Task: estimate the r2SCAN result for a single oxygen vacancy flanked by 2 N that substitute for 2 O, near the interface of amorphous HfO2 on amorphous In2O3 (1.3 Å into the a-In2O3 from interface 1) (remark: one site in one model; one charge is only metastable; the defect moves or rebonds away from this site; a nearby site is lower; a lower state of another sort isn't counted; an unsure charge correction; the same calculation in HSE06 missed its lab check).
Answer: thermodynamic charge-state transition energy (+5/+4) measured from the valence band top of amorphous In2O3 3.19 eV